First-principles data

When a lanthanum-for-magnesium substitution in normal spinel MgAl2O4 is calculated with HSE06 (remark: this charge state isn't settled), the nearest-neighbour distance d_NN of La (neighbour: O), charge +1 is 2.15 Å and the La dopant offset from the lattice site at q = +1 is 0.01 Å.